First-principles data

[DFT (r2SCAN)] Cs2AgBiF6 (Fm-3m): ρ = 5.64 g/cc, cohesive energy = 3.66 eV atom⁻¹
[DFT (r2SCAN)] FrBiF6 (Fm-3m): atomic volume = 32.4 Å^3/atom
[DFT (r2SCAN)] ZrMnFeRh5 (P4/mmm): ρ = 10.36 g/cc, decomposition energy (negative if stable) = 76 meV atom⁻¹, cohesive energy = 5.57 eV atom⁻¹, total density of states (TDOS) at EF = 0.87 per eV per atom
[DFT (r2SCAN)] scheelite-type yttrium chromate(V) (remark: the magnetic order is undecided): largest atom-resolved magnetic moment = 0.78 μ_B, saturation magnetisation μ_0M_s = 0.17 T, energetic preference for ferromagnetism over the lowest-lying alternative ordering = 1 meV per magnetic atom
[DFT (r2SCAN)] NaAcRe2O6 (Pmma): largest atom-resolved magnetic moment = 1.06 μ_B, saturation magnetisation μ_0M_s = 0.00 T, energetic preference for ferromagnetism over the lowest-lying alternative ordering = -394 meV per magnetic atom
[DFT (r2SCAN)] BiZnF6 (R-3): net magnetization = 0.00 μB/atom
[r2SCAN+U] NiFeO2 (I41/amd): calculated bandgap = 1.73 eV
[DFT (r2SCAN)] L10 AgAu (P4/mmm): ΔHf = -0.08 eV atom⁻¹ [experimental value: Ag0.5Au0.5 (alloy, Fm-3m): formation enthalpy = -0.95 kcal/mol, or -0.0412 eV/atom (solid solution)]
[r2SCAN+rVV10] CsAgCd3Te4 (C222): ρ = 5.81 g/cc, decomposition energy (negative if stable) = 32 meV atom⁻¹, cohesive energy = 2.59 eV atom⁻¹
[r2SCAN+U] AgFeBr4 (P-42c): ρ = 3.96 g/cc, decomposition energy (negative if stable) = 5 meV atom⁻¹
[r2SCAN+rVV10 with independent particles and HSE06's gap, where absorption reaches 1 per μm] vacancy-ordered double perovskite cesium hexabromoplatinate, gap: HSE06, wavelength: 589, thickness: 500 (remark: by direct transitions alone, 0.58 eV above the indirect gap): photon energy at α = 1 × 10⁴ cm⁻¹ = 2.84 eV
[DFT-PBE] Ni3Sn2 (Pnma): net magnetization = 0.00 μB/atom
[r2SCAN+U] Co4U2O9 (P3c1): ΔHf = -2.33 eV atom⁻¹
[DFT (r2SCAN)] Hf2NbCo4RhB2 (P4/mbm): largest atom-resolved magnetic moment = 1.12 μ_B, saturation magnetisation μ_0M_s = 0.35 T, unsigned degree of spin polarisation at EF = 77 %, energetic preference for ferromagnetism over the lowest-lying alternative ordering = 4.3 meV per magnetic atom
[HSEsol] rock-salt barium telluride: calculated min. direct gap = 2.59 eV, ρ = 5.21 g/cc, decomposition energy (negative if stable) = -297 meV atom⁻¹ [experimental value: density = 5.13 g/cm³ (298 K)]
[DFT (r2SCAN)] V2N3 (Pnma): atomic volume = 8.2 Å^3/atom